Computed values

We ran r2SCAN+U on Mg5Ni3O8 in R-3m and found that its elastic stiffness constant C11 is 355 GPa, its elastic stiffness constant C12 is 101 GPa, its elastic stiffness constant C13 is 96.2 GPa, its elastic stiffness constant C33 is 352 GPa, its elastic stiffness constant C44 is 122 GPa and its elastic stiffness constant C14 is 6.4 GPa.
When Sc2HfCo3 in P-3m1 is calculated with r²SCAN, the Sc 3d PDOS per atom integrated over occupied states is 2.0, the scandium 3d band centre (filled states only, Fermi level at zero) is -1.88 eV, the Hf 5d PDOS per atom integrated over occupied states is 3.2, the hafnium 5d band centre (filled states only, Fermi level at zero) is -2.26 eV, the Co 3d PDOS per atom integrated over occupied states is 7.9 and the cobalt 3d band centre (filled states only, Fermi level at zero) is -1.88 eV.